Compound; Space group; System; Theory; Bader charge of the Ta atom (defect charge +5) [e]; Bader charge of the Ta atom (defect charge +4) [e]; Bader charge of the Ta atom (defect charge +3) [e]; Bader charge of the Ta atom (defect charge +2) [e]; Bader charge of the Ta atom (defect charge +1) [e]; Bader charge of the Ta atom (defect charge 0) [e]
magnesium aluminate spinel; Fd-3m; Ta interstitial defect; r2SCAN meta-GGA; 3.00; 2.53; 2.01; 1.45; 0.70; 0.11